We ran LDA on tetragonal GeO in No. 129 (remark: without LO-TO splitting) and found that its maximum zone-center phonon frequency (no LO-TO splitting) is 518 cm^-1.
When cubic MnCoS in No. 216 is calculated with PBEsol, the N(E) within ~0.2 eV of E_F is 0.620 states/eV per atom, the average band velocity magnitude at E_F is 2.479 10⁵ m/s, the spin polarisation of the electronic states near the Fermi level is 99.53 % and the maximum local spin moment is 3.130 μB.